Computed values

1. H/Ru(0001) (1 ML, fcc hollow), surface Ru atom (bonded to 2 H and 9 Ru, and to Hf of the adsorbate; level with the adsorbate-free surface's top heavy atom; one of 2 alike) beside intact adsorbed Hf(NMe2)4, adsorbate coverage of 0.99 per nm²: RPBE ΔSCF on r2SCAN+rVV10 geometries (remark: its lab check passed, but had no case like this; partly dissociated, with a bond stretched by over 18%; a bond of the surface opens) Ru 3d5/2 core-level binding energy relative to EF (calibrated against one experimental peak) 279.71 eV, Ru 3d5/2 chemical shift referenced to the substrate's own Ru 3d5/2 line -0.29 eV
2. bare (110) face of RuAl, surface Ru atom (bonded to H, 6 Al and 4 Ru, and to C of the adsorbate; 0.1 Å above the adsorbate-free surface's top heavy atom) beside reacted AlMe2(OiPr) (split into C4H10AlO (on Al and Ru) and CH3 (on Ru)), adsorbate coverage of 1.00 per nm²: r2SCAN ΔSCF on r2SCAN+rVV10 geometries (remark: its lab check passed, but had no case like this; its calibration, in a metal, may not carry over; other products may be lower) Ru 3d5/2 core-level binding energy relative to EF (calibrated against one experimental peak) 278.79 eV